Simulation summary

Compound	Space group	Functional	Result	lab value
AlBAs2	#160	optB88-vdW	bulk modulus 83 GPa	-
15R-ZnS	-	DFT-PBEsol	lattice constant a 3.787 Å; lattice constant c 46.47 Å; density 4.205 g/cm³; mean distance to the nearest neighbour 2.320 Å; shortest distance from S to its first shell of neighbours 2.319 Å; longest distance from S to its first shell of neighbours 2.325 Å	a = 3.82, c = 46.8 Å (15R, hexagonal axes); ZnS (hexagonal, P63mc): density 4.089 g/cm³ (single crystal, 298 K)